| formula | system | functional | remark | surface segregation energy from the fifth atomic layer (negative if favorable) [eV] | segregation energy from the fifth to the second atomic layer (negative if favorable) [eV] | third-atomic-layer segregation energy referenced to the fifth atomic layer (negative if exothermic) [eV] | ΔE_seg from layer 5 to layer 4 (negative values favour segregation) [eV] |
|---|---|---|---|---|---|---|---|
| clean (11-20) surface of GaN | neutral Be atom on Ga's site, slab model with a 1.14 nm² lateral cell | r2SCAN+rVV10 | this method missed its lab check; may include the trapping of the dopant's carrier | -1.11 | -0.41 | -0.08 | -0.03 |